Simulation summary

Calculations on the complex formed by Zr-site Ga and O-site N in monoclinic ZrO2 (P21/c, no. 14) (charge +1, spin 1/2, on the O site with 3 Zr at a mean 2.09 Å, about C1 symmetry, nucleus: O with 3 Zr at 2.03 to 2.19 Å, 2.84 Å from the atom with the most spin) with r²SCAN on HSE06 geometries (remark: this charge is never the stable one; in a test radical the isotropic part was over 25% off the all-electron value) yield an isotropic ¹⁷O hyperfine coupling a of -7.86 MHz and an axial ¹⁷O hyperfine coupling b (A∥ = a + 2b) of -3.79 MHz.
Calculations on C on O's site next to W on Hf's site in monoclinic HfO2 (P21/c) (charge +1, spin 1/2, on the O site with 4 Hf at a mean 2.20 Å, about C1 symmetry, nucleus: O with 3 Hf at 2.15 to 2.27 Å, 1 W at 2.20 Å, 1 C at 2.44 Å and 1 O at 2.44 Å, 2.44 Å from the atom with the most spin) with r²SCAN on HSE06 geometries (remark: this charge is never the stable one; in a test radical the isotropic part was over 25% off the all-electron value) yield an isotropic ¹⁷O hyperfine coupling a of -47.1 MHz and an axial ¹⁷O hyperfine coupling b (A∥ = a + 2b) of -15.4 MHz.
Calculations on the complex formed by O-site S and Si-site Sn in α-quartz SiO2 (charge +1, spin 1/2, about C1 symmetry, nucleus: O with 2 Si at 1.62 to 1.63 Å, 3.02 Å from the atom with the most spin) with DD-PBE0 on HSE06 geometries yield an isotropic ¹⁷O hyperfine coupling a of -15.4 MHz, an axial ¹⁷O hyperfine coupling b (A∥ = a + 2b) of -4.23 MHz, a quadrupole coupling eQVzz/h of ¹⁷O of -5.42 MHz and a net spin on the atom (in its Voronoi cell) of 0.028 electrons.
With PBEsol on HSE06 geometries, we obtain for Ru on Al's site in α-Al2O3 (R-3c) (charge +2, spin 3/2, about C3 symmetry, nucleus: O with 4 Al at 1.85 to 2.00 Å, 3.48 Å from the atom with the most spin, mean of 3 alike) an isotropic ¹⁷O hyperfine coupling a of -0.87 MHz, an axial ¹⁷O hyperfine coupling b (A∥ = a + 2b) of -0.79 MHz, a quadrupole coupling eQVzz/h of ¹⁷O of 2.07 MHz and a net spin on the atom (in its Voronoi cell) of 0.011 electrons.
With hybrid DFT (HSE06), we obtain for Be on Ga's site next to Li on Ga's site in beta-Ga2O3 (C2/m) (charge 0, spin 1/2, on the Ga site with 4 O at a mean 1.84 Å and the Ga site with 4 O at a mean 1.84 Å, about C1 symmetry, nucleus: O with 2 Ga at 1.87 to 1.96 Å and 1 Li at 1.93 Å, with the most spin) an isotropic ¹⁷O hyperfine coupling a of -77.1 MHz, an axial ¹⁷O hyperfine coupling b (A∥ = a + 2b) of -103 MHz, a quadrupole coupling eQVzz/h of ¹⁷O of -8.97 MHz, a field-gradient asymmetry η of 0.71, a net spin on the atom (in its Voronoi cell) of 0.655 electrons and a net s spin on the atom (in its PAW sphere) of 0.014 electrons.
Calculations on Al on Mg's site next to Sc on Mg's site in MgO (Fm-3m) (charge +1, spin 1/2, about C2v symmetry, nucleus: O with 5 Mg at 2.03 to 2.12 Å and 1 Sc at 2.20 Å, 2.2 Å from the atom with the most spin, mean of 2 alike) with hybrid DFT (HSE06) yield an isotropic ¹⁷O hyperfine coupling a of -9.85 MHz, an axial ¹⁷O hyperfine coupling b (A∥ = a + 2b) of -4.62 MHz, a quadrupole coupling eQVzz/h of ¹⁷O of -0.61 MHz, a field-gradient asymmetry η of 0.24, a net spin on the atom (in its Voronoi cell) of 0.043 electrons and a net s spin on the atom (in its PAW sphere) of 0.001 electrons.
With r²SCAN on HSE06 geometries, we obtain for the complex formed by Hf-site Ga and an O vacancy in ordered Hf0.5Zr0.5O2 (Pc, no. 7) (polar orthorhombic phase, Hf and Zr in alternate (001) planes, charge +2, spin 1/2, on the O site with 2 Hf and 1 Zr at a mean 2.11 Å, about C1 symmetry, nucleus: O with 1 Hf at 2.07 Å, 2 Zr at 2.07 to 2.19 Å and 1 Ga at 2.37 Å, 2.71 Å from the atom with the most spin) (remark: in a test radical the isotropic part was over 25% off the all-electron value) an isotropic ¹⁷O hyperfine coupling a of -9.75 MHz and an axial ¹⁷O hyperfine coupling b (A∥ = a + 2b) of -7.14 MHz.